{"formula": "Ru2Rh4CoCu", "sg": "C222", "xc": "MACE-MPA-0 (machine-learned potential)", "ΔEf [eV/atom]": 0.1}